Computed values

## m-hafnium oxide, F–Si complex (F_O–Si_Hf), net charge -1, at the O lattice position having 4 Hf atoms 2.14 to 2.25 Å away
DFT-r2SCAN results
Hf Bader charge (mean of 2 atoms, 3.9 Å from defect centre): 2.65 e
Q_Hf (Bader, single atom at r = 4.1 Å from the defect centre): 2.63 e
Q_O (Bader, single atom at r = 5.2 Å from the defect centre): -1.29 e
Q_O (Bader, single atom at r = 5.4 Å from the defect centre): -1.30 e